r2SCAN ΔSCF on r2SCAN+rVV10 geometries gives a surface Si atom (bonded to 4 Ni and Si, and to C of the adsorbate; 0.1 Å above the adsorbate-free surface's top heavy atom) beside intact adsorbed Pt(MeCp)Me3 on pristine NiSi(010) in the Pnma setting with b as the smallest lattice parameter (at a coverage of 0.89/nm²) (remark: its lab check passed, but had no case like this; the thin slab distorts; the surface is metastable, as it has a lower form; partly dissociated, with a bond stretched by over 18%; at best metastable, as a reacted form is lower) a Si 2p3/2 core-level binding energy relative to EF (calibrated against one experimental peak) of 99.45 eV, a Si 2p3/2 BE shift from the substrate signal of -0.11 eV, a Si 2p3/2 BE shift from the substrate line (initial-state part only) of -0.16 eV and a final-state term of ΔEB(Si 2p3/2) relative to the substrate peak of 0.05 eV.
PBE0-D3(BJ) on r2SCAN+rVV10 geometries gives one N2 molecule in amorphous ZrO2 network (closest guest–host pair N···O at 2.03 Å, in one cell's bottleneck centred 1.51 Å from the nearest atom of the glass without the guest) (remark: not checked against measurements; a learned potential made the glass; for the intact gas, which may also react with the glass; one of the path's saddles is unconfirmed, so the barrier may be too low; a lower path may be missing) a permeation barrier (highest point on the lowest-barrier path through the glass, relative to the free gas) of 5.25 eV and an activation energy for diffusion, from the most stable site to the top of the easiest path through the glass of 3.51 eV.
optB88-vdW on rev-vdW-DF2 geometries gives an ordered monolayer of the carboxylic acid C13H26O2 (R-COOH → RCOO* + ½ H2, R = dodecyl) on clean copper (111) surface (Γ = 4.55 molecules nm⁻², 1/cell) (remark: this kind of calculation missed its lab check; such changes were mostly too negative; noisy by about 0.05 eV) a Φ_coated − Φ_uncoated of -0.98 eV.
PBEsol on r2SCAN geometries gives dissolved Na in HfN (Fm-3m) (rich limits set by the pure elements or spontaneous vacancies, ignoring other compounds) (remark: the same calculation in r2SCAN missed its lab check) an equilibrium Ea for Hf-vacancy-assisted diffusion from the ground-state site, Hf-rich of 6.17 eV and an activation energy for Hf-vacancy-mediated diffusion at equilibrium under N-rich conditions, referenced to the most stable site of 4.27 eV.
r2SCAN on HSE06 geometries predicts that a pair made of a N interstitial and As at the Si position in 4H-SiC (P6_3mc) (4H polytype, charge +1, spin 1/2, on the quasi-cubic site of Si, about C1 symmetry, nucleus: C with 4 Si at 1.85 to 1.90 Å, 2.76 Å from the atom with the most spin) has a site spin magnetisation (Voronoi-cell integration) of 0.025 electrons.
r2SCAN on HSE06 geometries gives a pair made of an O vacancy defect and Cl at the O position in alpha-Al2O3 (charge 0, spin 1/2, about C1 symmetry, nucleus: Al with 5 O at 1.82 to 2.06 Å, 2.56 Å from the atom with the most spin) an e²qQ/h of ²⁷Al of -9.76 MHz and a site spin magnetisation (Voronoi-cell integration) of 0.214 electrons.
ωB97M-V//ωB97X-D3(BJ) predicts that gaseous AlH3(PMe3) (name: trihydrido(trimethylphosphine)aluminium) (remark: not checked against measurements; the ion is at best metastable) has a vertical electron detachment energy of the weakly bound anionic fragment complex of 1.12 eV.
PBEsol on r2SCAN+rVV10 geometries gives anatase TiO2 co-doped with 1 N and 1 F on O sites per 8 formula units (lowest arrangement found, stress-free, space group Cmm2, the ideal anatase cell's axes a ≤ b) (remark: not checked against measurements) a site-averaged aa component of the Ti Born effective charge tensor of 6.41 e, a mean Ti BEC along b of 6.22 e, a Born effective charge along c averaged over all Ti ions of 5.61 e, a site-averaged aa component of the O Born effective charge tensor of -3.54 e, a mean O BEC along b of -2.88 e and a Born effective charge along c averaged over all O ions of -2.84 e.
CCSD(T)//ωB97X-D3(BJ) predicts that the gas-phase dissociative ionization e⁻ + SnMe4 → SnMe3 + CH3⁺ + 2 e⁻ (remark: not checked against measurements) has a thermochemical reaction threshold ΔE(0 K) of 12.82 eV.
r2SCAN+rVV10 gives the polar Pca2₁ phase of ZrO2 doped with N on 3.12% of anion sites and compensated by vacancies on 1.56% of O sites (Zr32O61N2 cell, film with (001) orientation at -2% equibiaxial strain) a volume per cation of 33.12 Å^3, a ⟨δ_polar⟩ of the anions from fluorite sites of 0.288 Å and a mean biaxial stress (tension positive) of -9.7 GPa.
transition-state theory on optB88-vdW//r2SCAN+rVV10 gives the reaction O-H* + BuCHCH2 → O-(BuCHCH2·H)* (BuCHCH2 = 1-hexene) on methylated a-SiO2 slab modeling SiOCH, bearing 2.8 Si-CH3 groups and 1.4 OH groups per nm² (1.45 nm² supercell, gas pressure 10 Pa) (remark: r2SCAN+rVV10 missed its lab check on sticking probabilities; one patch of a glass that a learned potential made; the slab may have a lower form) a log₁₀ of the net reaction rate per surface site (s⁻¹) at 150 °C, side reactions ignored of -11.7, a log₁₀ of the net reaction rate per surface site (s⁻¹) at 250 °C, side reactions ignored of -9.7, a log₁₀ of the net reaction rate per surface site (s⁻¹) at 350 °C, side reactions ignored of -8.4 and a log₁₀ of the net reaction rate per surface site (s⁻¹) at 450 °C, side reactions ignored of -7.6.
B2GP-PLYP-D3(BJ)//ωB97X-D3(BJ) predicts that the reaction MoO2H(g) + e⁻ → MoO2⁺(g) + H⁻(g) + e⁻ (remark: not checked against measurements; spin-contaminated) has a thermochemical reaction threshold ΔE(0 K) of 11.11 eV.
optB88-vdW//rev-vdW-DF2 predicts that the reaction CCHCHCCHC* → CHCCHCHC* + C* on Rh(111) precovered with 3.0 I per nm² (1.01 nm² cell) (remark: the same calculation in rev-vdW-DF2 missed its lab check on clean surfaces' barriers) has an Ea from the adsorbed reactant of 1.35 eV, an activation energy of the reverse reaction from the separately adsorbed products of 1.31 eV and a change in transition-state energy from the clean surface, with both energies relative to the gas of 0.48 eV.
HSE06 ΔSCF on r2SCAN geometries predicts that Nb at the Ge position in rutile GeO2 (charge +1, atom: O with 2 Ge at 1.89 Å and 1 Nb at 1.97 Å, 2.0 Å from the defect) (remark: such values missed their lab check) has an O 1s core-level shift relative to the perfect crystal of 0.48 eV.
r²SCAN predicts that O on N's site in Si2N2O (Cmc21) (charge +1) has a Bader atomic charge at a single O site (distance to defect centre: 0.0 Å) of -1.67 e, an average partial charge from Bader analysis of 3 silicon atoms 1.8 Å away from the defect center of 3.14 e, a Bader atomic charge at a single O site (distance to defect centre: 2.6 Å) of -1.63 e, an average partial charge from Bader analysis of 2 oxygen atoms 2.7 Å away from the defect center of -1.63 e, a Bader atomic charge at a single N site (distance to defect centre: 2.7 Å) of -2.30 e and an average partial charge from Bader analysis of 5 nitrogen atoms 2.8 Å away from the defect center of -2.30 e.
transition-state theory on HSE06-D3(BJ)//r2SCAN+rVV10 predicts that the reaction O-H* + Hf(MeCp)2Me(OMe) → O-Hf(MeCp)2(OMe)* + CH4 (Hf(MeCp)2Me(OMe) = methoxo(methyl)bis(methylcyclopentadienyl)hafnium) at a full inhibitor layer of acetylacetone (enol) (bound by Hacac + OH* → C5H7O2* + H2O; 3.3 per nm²) on amorphous HfO2 surface with an OH density of 6.7 nm⁻² (1.19 nm² supercell, gas pressure 10 Pa) (remark: not checked against measurements; a higher saddle may lie on the way; a spectator ligand has slipped on or left its metal; a surface atom is drawn up, over an unknown barrier; an unconfirmed saddle; one patch of a glass that a learned potential made; with estimated vibrations) has a log10 of the rate constant from the adsorbed state in s⁻¹ at 250 °C of -16.3.
r2SCAN+rVV10 gives the reaction thiophene → C4H3S* + H* (by C-H scission, on the surface's metal atoms) on bare TiN(100) (1.16 nm² cell) (remark: this method missed its lab check on barriers) an activation barrier from the adsorbed state of 1.83 eV and an energy of the transition state with respect to the separated reactants of 0.54 eV.
PBE0-D3(BJ)//ωB97X-D3(BJ) predicts that the post-reaction complex of the ligand exchange RhCl(CO)2 + Si2H6 → RhH(CO)2 + SiH3SiH2Cl in the gas phase (in the singlet electronic state) (remark: not checked against measurements) has a relative enthalpy at 298 K (vs. separated reactants) of -146.0 kJ mol⁻¹.
r²SCAN predicts that the Σ31 (7-32)[11-2] symmetric tilt grain boundary in CsCl-type RhAl (remark: not checked against measurements) has a work of separation, W_sep of 3.18 J/m2.
r²SCAN gives an O atom (bonded to 1 In, 1 Ga and 2 Zn at 1.87 to 2.32 Å) in amorphous mixed oxide of indium, gallium and zinc in the atomic proportions 3:1:2 (no defects, quench #5) (remark: such values missed their lab check; a learned potential made the glass; the sign means little, as η is near 1) an oxygen-17 quadrupolar coupling C_Q of 2.19 MHz and an asymmetry ηQ of the quadrupole coupling tensor of 0.92.
B2GP-PLYP-D3(BJ)//ωB97X-D3(BJ) gives gaseous Rh(OMe)⁻ (doublet, anion of: methoxorhodium) (remark: a ground state's spin is unsure) a ΔE_elec (quartet − doublet) of -0.04 eV.
harmonic transition-state theory on r2SCAN+rVV10//rev-vdW-DF2 gives the elementary step Ir(CH2CHCH)(CO)3* + * → Ir(CO)3* + CH2CHCH* on Ir(211) (remark: the same calculation in rev-vdW-DF2 missed its lab check on barriers; the barrier may be far too high, as the path may not begin at the reactant's lowest pose; only an estimate, as no saddle converged) a lg(k_fwd/s⁻¹) at 200 °C of 7.2, a lg(k_fwd/s⁻¹) at 300 °C of 8.3, a lg(k_fwd/s⁻¹) at 400 °C of 9.1 and a log10 of the site-normalized backward rate constant in s⁻¹ at unit coverages, 300 °C of -6.7.
ωB97M-V//PBE0-D3(BJ) gives the gas-phase reaction [BMe2Cl]2 → 2 BMe2Cl (remark: not checked against measurements; the dimer is a loose pair) a 298 K dissociation enthalpy of 13.3 kJ mol⁻¹, a Gibbs free energy of reaction at 298 K and 1 bar of -26 kJ mol⁻¹, a Gibbs free energy of reaction at 500 K and 1 bar of -59 kJ mol⁻¹ and a Gibbs free energy of reaction at 700 K and 1 bar of -92 kJ mol⁻¹.
transition-state theory on ωB97M-V//r2SCAN+rVV10 with a CCSD(T) cluster correction predicts that the reaction SiH2CH3* + H* → SiH2* + CH4(g) (elimination from an adsorbed fragment; the group's CH3 leaves with the other site's H) at the two atoms of one dimer (Ge-SiH2CH3 and Ge-H) on 2×1-reconstructed Si(001), otherwise H-terminated (slab model with a 2.36 nm² lateral cell) (remark: not checked against measurements) has a log10 of the rate constant in s⁻¹ at 400 °C of -7.7, a log10 of the rate constant in s⁻¹ at 600 °C of -3.0, a log10 of the rate constant in s⁻¹ at 800 °C of 0.0 and a log10 of the rate constant in s⁻¹ at 1000 °C of 2.0.